| Formula | Case | Theory | Remark | Surface segregation energy from an interstitial site in bulk Cu, solute at its most stable site on either fracture surface (negative if bound) [eV] |
|---|---|---|---|---|
| C at the Σ9 (114)[1-10] symmetric tilt grain boundary in fcc Cu | one solute atom per 1.08 nm² | r2SCAN meta-GGA | not checked against measurements; the fracture surfaces are metastable | -1.09 |